Computed values

Formula, Symmetry, Method, Remark, d(log moment)/d(log volume), Bulk modulus −V(∂P/∂V) [GPa]
orthorhombic NbFeNiIr, "Pmmm, no. 47", DFT (r2SCAN), -, 1.65, 229
orthorhombic LaYInSn, "Amm2, no. 38", DFT (r2SCAN), -, -0.47, 59.6
CsMn2P2, I4/mmm, DFT (r2SCAN), -, 0.34, 30.0
Fe5CuAl6, Cmmm, DFT (r2SCAN), -, 1.13, 136
tetragonal Y2CoIn, "P4/mmm, no. 123", DFT (r2SCAN), -, 0.64, 67.5
VCoGe, Pnma, DFT (r2SCAN), -, 2.54, 161
tetragonal MnHfN2, "I41/amd, no. 141", DFT (r2SCAN), -, 0.36, 183
orthorhombic ScRuGa, "Imma, no. 74", DFT (r2SCAN), -, 3.56, 145
orthorhombic FePd6Cu2, "Fmmm, no. 69", DFT (r2SCAN), -, 0.11, 177
Ti6InBi, Pm-3, DFT (r2SCAN), -, 0.54, 108
rhombohedral PdPt2Ag, "R-3m, no. 166", DFT (r2SCAN), -, 0.42, 199
cubic Ni3PtN, "Pm-3m, no. 221", DFT (r2SCAN), -, 1.94, 240
HfNiRhGa, F-43m, DFT (r2SCAN), -, 2.57, 187
Ti2AlSi2, P4/mbm, DFT (r2SCAN), -, 2.05, 142
rhombohedral CoNi2Cu, "R-3m, no. 166", DFT (r2SCAN), -, 0.60, 204
hexagonal EuHgPb, "P63mc, no. 186", DFT (r2SCAN), -, 0.00, 40.9
Nb2V2GeSi, P4mm, DFT (r2SCAN), -, 12.3, 190
tetragonal Fe3Rh4Ge, "P4/mmm, no. 123", DFT (r2SCAN), -, 0.40, 218
tetragonal La6MgGa, "I4/mmm, no. 139", DFT (r2SCAN), -, 1.65, 30.8
RhV3S6, P-1, DFT (r2SCAN), -, 0.97, 80.4
tetragonal La2MnPt3As4, "P-4m2, no. 115", DFT (r2SCAN), -, 0.50, 117
Cu3PtO6, R3, DFT (r2SCAN), -, 0.08, 202
YbAu2, I4/mmm, DFT (r2SCAN), -, -1.54, 85.8
orthorhombic Ta4MnRu3, "Pmmm, no. 47", DFT (r2SCAN), -, 5.92, 243
TiCo6P4, P-6m2, DFT (r2SCAN), -, 0.90, 230
hexagonal LaFe3Al2, "P6/mmm, no. 191", DFT (r2SCAN), -, 0.85, 93.1
tetragonal LaRh2Bi2, "P4/nmm, no. 129", DFT (r2SCAN), -, 2.04, 104
monoclinic TmFe2O4, "C2/m, no. 12", r2SCAN+U, 4f moments left out, 0.07, 167
Fe2ZnGa, P4/mmm, DFT (r2SCAN), -, 0.65, 138
rhombohedral CrTi3S6, "R-3, no. 148", DFT (r2SCAN), -, 1.08, 62.6
tetragonal CaCrNiP2, "I-4m2, no. 119", DFT (r2SCAN), -, 1.30, 69.9
trigonal VMnFe, "P3m1, no. 156", DFT (r2SCAN), -, 1.58, 118